When a (001)-oriented monoclinic titanium(IV) carbonate surface in P21/c, monoclinic (top layer half a layer of O, then C, from the bulk band edges) is calculated with r²SCAN, the IP is 7.83 eV.
When Na on Ca's site in Ca3N2 in R-3c is calculated with r²SCAN with HSE06 band edges, the charge-state transition level (0/-1) referenced to the VBM is 0.46 eV and the charge-state transition level (0/-1) under the CBM is 1.26 eV.